DFT results

W2MoSi5C8 (R3m), Ge substituting for C (site 1 of 8), 12.5% Ge by rSCAN -> density of states within about 0.4 eV of the Fermi level 0.378 states/eV per atom
Ca2VIr3 (10-10) surface (P6_3/mmc), 14.2 Å thick film by r2SCAN+SOC -> density of states within about 0.2 eV of the Fermi level 0.733 states/eV per atom
hcp Sn (P6_3/mmc) by HSE12 -> density of states within about 0.2 eV of the Fermi level 0.445 states/eV per atom, mean Fermi velocity 14.28 10⁵ m/s
Nb2VAu2 (I4/mmm), substitutional Ti on the vanadium site (Ti_V), 1 in every 5 substituted by DFT-LDA -> density of states within about 0.4 eV of the Fermi level 0.763 states/eV per atom
NbW3S7Se (Cm), Sb substituting for S (site 4 of 7), 1 in 14 by MACE-MPA-0 (machine-learned potential) (remark: doubtful: it includes the strain energy of another functional's geometry) -> substitution energy 2.0 eV
UNCl (100) surface (P4/nmm), 7.6 Å thick film by MACE-MPA-0 (machine-learned potential) -> surface energy 0.7 J/m2
SrSnGe (P3m1), substitutional In on the Sn site (In_Sn), 1 in every 9 substituted by AM05 (remark: doubtful) -> substitution energy -0.1 eV
Zr4SnS8 (R-3m) by SG4 -> density of states within about 0.4 eV of the Fermi level 0.393 states/eV per atom
Ti2Ni3Cu3 (R32), neutral B in an interstitial position (B_i), periodic cell with 32 atoms by DFT-LDA -> density of states within about 0.4 eV of the Fermi level 0.466 states/eV per atom
Sc9Bi3C2N (P-3m1) by DFT (PBEsol) -> formation energy -0.9 eV/atom
LiSr4B3N6 (Im-3m), neutral missing N atom (v_N), periodic cell with 28 atoms by DFT (PBEsol) -> net spin moment of the cell 0.926 μB, largest spin moment on one atom 0.069 μB
HfPdIn2 (P4/mmm), neutral Hf self-interstitial (Hf_i), 32-atom cell, μi = μi(pure element) by MS-PBEl (remark: doubtful: it includes the strain energy of another functional's geometry) -> formation energy 4.0 eV